Computed values

RPBE//rev-vdW-DF2 gives the reaction CH3CH(CH2)CH3* → CH3C(CH2)CH3* + H* on Al-terminated θ-CuAl2(001) precovered with 2.7 (Cp) per nm² (1.83 nm² cell) (remark: the layer rearranges into a higher form than its reference, and a lower one may exist; it binds differently on the clean surface; the clean surface's cell may differ in width) a ΔE_TS relative to the clean surface (gas-phase reference for both) of 1.76 eV.